1. Cd4ZnTe5 (space group R3m): Boltzmann transport at a constant relaxation time (r2SCAN's bands fitted to HSE06's, with spin-orbit coupling) best-to-worst-axis S²σ ratio at 600 K, at the electron concentration that maximises the best-axis S²σ 1.5, p-type power factor anisotropy at 600 K (best-axis peak over worst-axis value at the same doping) 1.5, hole complexity factor at 600 K and p = 10²¹ cm⁻³ 1.2
2. zinc-blende ZnS: Boltzmann transport at a constant relaxation time (r2SCAN's bands fitted to HSE06's, with spin-orbit coupling) best-to-worst-axis S²σ ratio at 600 K, at the electron concentration that maximises the best-axis S²σ 1.0, p-type power factor anisotropy at 600 K (best-axis peak over worst-axis value at the same doping) 1.0, hole complexity factor at 600 K and p = 10²¹ cm⁻³ 4.4